With r²SCAN, we obtain for Al$_{2}$Ag$_{4}$Mg(0001) in R$\bar{3}$m, No. 166 (d$_{slab}$ = 6.9 Å) (remark: doubtful) an electron work function of 3.65 eV. Calculations on Al$_{6}$Cu$_{3}$Ir(11$\bar{2}$0) in P3m1, No. 156 (d$_{slab}$ = 8.3 Å) with r²SCAN yield an electron work function of 4.72 eV. With GGA-PBEsol, we obtain for C40 titanium disilicide(0001) (d$_{slab}$ = 8.7 Å) an electron work function of 3.90 eV. Measurements on TiSi2 (Fddd) find a work function of 3.95 eV. With LDA, we obtain for Pd$_{3}$Mo(1 0 0) in I4/mmm, No. 139 (d$_{slab}$ = 7.7 Å) an electron work function of 5.32 eV. With GGA-PBEsol, we obtain for Ru$_{2}$Cr(0 0 1) in C2/m, No. 12 (d$_{slab}$ = 12.0 Å) an electron work function of 4.97 eV. Calculations on W$_{2}$Ti(1 1 0) in I4/mmm, No. 139 (d$_{slab}$ = 11.1 Å) with LDA yield an electron work function of 4.95 eV. Calculations on Ni$_{3}$Pt$_{2}$Co(0 1 0) in Cm, No. 8 (d$_{slab}$ = 3.9 Å) with HISS (remark: doubtful: the run may have ended in a false, metastable or unconverged electronic or spin state) yield an electron work function of 4.36 eV. Calculations on the (101) surface of Sm2BiO2 in I4/mmm (11.3 Å film) with GGA-PBEsol yield an electron work function of 2.89 eV. With MS-PBEl, we obtain for Pd$_{3}$W(1 0 0) in Pmmn, No. 59 (d$_{slab}$ = 6.8 Å) an electron work function of 4.93 eV. Calculations on ZrCaP(1 0 0) in P4/nmm, No. 129 (d$_{slab}$ = 18.5 Å) with HSE yield an electron work function of 3.46 eV. Calculations on a (0001)-oriented film of Ga$_{2}$PAs (roughly 13 Å in thickness, outermost Ga sites occupied by Al) with LDA yield an electron work function of 3.83 eV. With BLYP, we obtain for AlSr$_{6}$Sb$_{2}$(10$\bar{1}$0) in P$\bar{6}$2m, No. 189 (d$_{slab}$ = 22.4 Å) an electron work function of 0.89 eV.